First-principles data

PBEsol gives Pt2BeGa in Fm-3m a lattice constant a of 5.943 Å, a density of 14.84 g/cm³ and a mean distance to the nearest neighbour of 2.573 Å. LDA gives TiWO5 in Amm2 (ε_[010] = -0.8%, uniaxial) a lattice constant a of 3.744 Å, a lattice constant b of 3.750 Å, a lattice constant c of 12.61 Å, a density of 5.848 g/cm³, a mean distance to the nearest neighbour of 1.871 Å and a shortest distance from W to its first shell of neighbours of 1.807 Å. PBE gives Nb3Ni4B7 in Cmcm a lattice constant a of 3.246 Å, a lattice constant b of 18.33 Å and a lattice constant c of 8.908 Å. PBE predicts that Cd6Hg2MgZnTe10 in Pm (biaxial ε∥ = +2%, (001) plane) has a lattice constant a of 8.213 Å, a lattice constant b of 4.746 Å, a lattice constant c of 18.86 Å, a density of 5.574 g/cm³, a mean distance to the nearest neighbour of 2.834 Å and a shortest distance from Te to its first shell of neighbours of 2.686 Å.